AgGe2Y2 [P4/mbm, no. 127] | PBE | crystal density: 6.543 g cm⁻³ | mean NN distance: 2.761 Å | unit-cell edge length a: 7.152 Å | lattice parameter c: 4.276 Å | average nearest-neighbor distance at the 4-coordinate Ag site: 2.819 Å
RhPtGa2 [P4/mmm] | PBE | DOS near EF (about ±0.2 eV): 0.438 states/eV per atom | average Fermi velocity: 5.615 10⁵ m/s
ordered LiTa0.5Nb0.5O3 [R3, no. 146] | PBE | E_form: -2.64 eV atom⁻¹
ordered InTe0.5Se0.5, freestanding sheet, biaxial in-plane strain ε = -1% | r2SCAN | hole conductivity effective mass (directional harmonic mean): 0.856 m₀ | strain energy: 1.383 meV/atom | avg. in-plane σ2D (tension > 0): -0.347 N/m